Formula	Symmetry	System	Theory	Result
ordered In<sub>0.75</sub>Ga<sub>0.25</sub>N	P3m1, trigonal	-	PET-MAD-S 1.6 (machine-learned potential)	cell volume per atom 14.5 Å³/atom
ordered Si<sub>0.5</sub>Ge<sub>0.5</sub>	P6<sub>3</sub>mc, hexagonal	(11-20) biaxial strain, ε = -3%	PET-OMAD-S (machine-learned potential)	lowest optical-branch frequency at the BZ center (negative for an imaginary mode) 47.08 cm^-1